First-principles data

tetragonal magnesium lanthanum iridium germanide (MgLaIrGe$_2$) (No. 119) (+2.4% axial strain in the [001] direction) was studied in BLYP, where its density of states within about 0.2 eV of the Fermi energy equals 0.529 states/eV per atom, its energy relative to the unstrained structure equals 3.633 meV atom⁻¹ and its uniaxial stress (tension positive) equals 2.020 GPa. rhombohedral BiLuC$_3$N$_6$ (No. 146) (+1% equibiaxial strain in (0001)) was studied in HLE16, where its computed electronic band gap equals 3.5 eV.